When an As vacancy with 2 H atoms added near the interface between Al2O3 and cation-terminated In0.5Ga0.5As(001) (depth 2.0 Å in In0.5Ga0.5As from interface 1, upper cation-terminated In0.5Ga0.5As(001)/Al2O3 interface) is calculated with r2SCAN (remark: one site in one model; this method missed its lab check), the In-H bond length (charge state +1) is 1.778 Å, the harmonic In-H stretch wavenumber (charge state +1) is 1524 cm-1, the anharmonic In-H stretch wavenumber (charge state +1) is 1480 cm-1, the harmonic In-D stretch wavenumber (charge state +1) is 1083 cm-1 and the anharmonic In-D stretch wavenumber (charge state +1) is 1058 cm-1.